Simulation summary

With transition-state theory on optB88-vdW//r2SCAN+rVV10, we obtain for the reaction O-H* + Mo(C6H6)2 → O-Mo(C6H6)(C6H6·H)* at a full inhibitor layer of acetic acid (bound by AcOH + OH* → C2H3O2* + H2O; 3.4 per nm²), less one molecule per cell, on OH-terminated amorphous SiO2 (4.1 OH nm⁻²) (in-plane cell area 1.45 nm², pressure of the gas 10 Pa) (remark: not checked against measurements; an unconfirmed saddle; one patch of a glass that a learned potential made; the slab has a lower form; with estimated vibrations) a log10 of the surface reaction rate constant relative to the adsorbed state, k in s⁻¹, T = 250 °C of -2.2.